Computed values

formula & space group & functional & frequency of the highest optical mode at Γ in the computed cell [cm-1] \\
\hline
YSc3O6 & R3, rhombohedral & LDA & 655.0 \\